Ba3 Ge1 Mn1 (#129) by r²SCAN → ΔHf -0.30 eV atom⁻¹
Br2 Eu3 O3 (#166) by GGA-PBE → ΔHf -2.67 eV atom⁻¹